We ran PBE on MgAl2HfO6 (Imm2) and found that its unit cell dimension a is 5.187 Å, its b is 7.559 Å, its lattice parameter c is 4.974 Å, its volumetric mass density is 6.007 g/cc and its avg. NN distance r_NN is 1.918 Å. We ran PBEsol on YSc6N7 (C2/m) (-2% biaxial strain in the (010) plane) and found that its unit cell dimension a is 13.70 Å, its b is 3.237 Å, its lattice parameter c is 7.697 Å, its volumetric mass density is 4.795 g/cc, its avg. NN distance r_NN is 2.192 Å and its minimum distance from Y to its nearest neighbors is 2.284 Å.